First-principles data

According to r2SCAN meta-GGA, La2PdSn3 in Cm has a computed band-gap energy of 0.0 eV.
According to DFT-LDA, In2Al3Sb5 in R3m has a computed band-gap energy of 0.5 eV.
At the HSE06 hybrid DFT level, NbTiMo2 in Imm2 (in the NbWMo2 lattice) shows a computed band-gap energy of 0.0 eV.
According to HSEsol+SOC, MgZnTe2 in I-42d (+1% (110) biaxial strain) has a computed band-gap energy of 2.3 eV.
At the DFT (PBEsol) level, In2Ga3NAs4 in R3m (+3% biaxial strain in the (0001) plane) shows a computed band-gap energy of 0.0 eV.
At the r2SCAN meta-GGA level, NbTaWMo in Pmmm shows a computed band-gap energy of 0.0 eV.
According to r2SCAN meta-GGA, Mg3RhCu2 in P4/mmm has a computed band-gap energy of 0.0 eV.
According to HISS, Lu2C3N6 in R32 (+2.25% biaxial strain in the (10-10) plane, other dimensions held) has a computed band-gap energy of 5.4 eV.
According to rVV10, Hf2PtSe3Te3 in Cm (uniaxial strain ε = -3% along [010]) has a computed band-gap energy of 0.1 eV.
At the HSE03 level, ScCuSSe in P3m1 shows a computed band-gap energy of 1.5 eV.
Experiment gives V3Ni (Pm-3n) a band gap of 0 eV (A15, a metal, no gap). According to HSE06 hybrid DFT, Cr3Si-type V3Ni has a computed band-gap energy of 0.0 eV.
According to PBEsol+DMFT, Cd2Fe3Si in R-3m (+2.4% biaxial strain in the (0001) plane) has a computed band-gap energy of 0.0 eV.
At the HISS level, InAlBi2 in Pmmn shows a computed band-gap energy of 0.0 eV.
At the HSE06+D3(BJ) level, Bi2Sb2SSeTe4 in Cm (-2% uniaxial strain along [001]) shows a computed band-gap energy of 0.8 eV.
According to HSE06 hybrid DFT, PtAu2 in I4/mmm has a computed band-gap energy of 0.0 eV.
According to HSE06 hybrid DFT, Hg4S3Se in I4/mmm has a computed band-gap energy of 0.0 eV.
At the B3LYP level, WRe2S2Se4 in Cm shows a computed band-gap energy of 1.1 eV.
At the HISS level, Hf3Ti3Fe4Ni2 in I4/mmm shows a computed band-gap energy of 0.0 eV.
According to HSE06 hybrid DFT, In4GeBi2S in I-42m has a computed band-gap energy of 0.0 eV.
According to DFT (PBEsol), In4P3Sb in P3m1 has a computed band-gap energy of 0.0 eV.
At the vdW-DF-C09 level, AgNiSb2 in P-3m1 shows a computed band-gap energy of 0.0 eV.
At the r2SCAN+SOC level, BaPdCuGa in R3m (-1.5% (0001) biaxial strain) shows a computed band-gap energy of 0.0 eV.
According to DD-PBE0+SOC, Ba3SeTe2 in Immm has a computed band-gap energy of 2.5 eV.
At the v2-sregTM level, NbW4Mo in C2/m (under 4 GPa) shows a computed band-gap energy of 0.0 eV.